crystal & symmetry & case & functional & computed band gap E_g [eV] \\
\hline
Ti₂TaC₂N(101̄0) surface & #164 & t_film = 8.0 Å & N12 & 0.00 \\
Ag₃BiTe₄ & #31 & - & GGA-PBEsol & 0.00 \\